Computed values

1. SnTe, two-dimensional crystal: DFT-LDA mean 2D Young's modulus 53.73 N/m
2. WMoCSi (Pmm2), -0.5% biaxial strain in the (100) plane: PET-OMAD-S (machine-learned potential) E_strain 0.549 meV/atom, mean in-plane stress σ∥ (positive = tensile) -1.438 GPa
3. orthorhombic Ag3In3SnSb (Pmm2), +1.2% [010] uniaxial strain: GGA-PBEsol distance from silver to the furthest atom in its first coordination sphere 3.145 angstrom, average Poisson strain -0.404 %
4. K2CoAlF7 (Imma): PBE+U atomic volume 14.2 Å³ per atom
5. cubic InS (Fm-3m): PBE+D3(BJ) DOS near EF (about ±0.2 eV) 0.489 states/eV per atom, mean carrier speed at the Fermi energy 7.779 10⁵ m/s, GH 16.39 GPa, Young's modulus E in the Hill approximation 45.33 GPa, elastic tensor component C11 86.14 GPa, elastic tensor component C12 53.67 GPa
6. rhombohedral Ti4TaC2N3 (R3m): PET-MAD-S 1.6 (machine-learned potential) bulk modulus 254 GPa
7. antifluorite Cu2Te, at 6 GPa: GGA-PBE frequency of the lowest Γ-point optical mode (negative values denote imaginary frequencies) 115.1 cm-1
8. alpha-AlF3 (R-3c): HSE06@PBE computed bandgap energy 10.49 eV [experiment: band gap 11.0 eV (approximate value)]
9. trigonal Au3In4Sn2 (P-3m1): r2SCAN+SOC DOS near EF (about ±0.2 eV) 0.313 states/eV per atom
10. hexagonal YTe (P-6m2): GGA-PBE DOS near EF (about ±0.2 eV) 1.352 states/eV per atom, mean carrier speed at the Fermi energy 2.675 10⁵ m/s
11. rock-salt TiN (Fm-3m): GGA-PBE DOS near EF (about ±0.2 eV) 0.405 states/eV per atom, mean carrier speed at the Fermi energy 7.286 10⁵ m/s
12. orthorhombic ordered Sn0.4Si0.1Ge0.5 (Imm2), -1.5% [010] uniaxial strain: GFN1-xTB (tight binding) E_strain 1.083 meV/atom, σ_uniaxial (tensile > 0) -0.831 GPa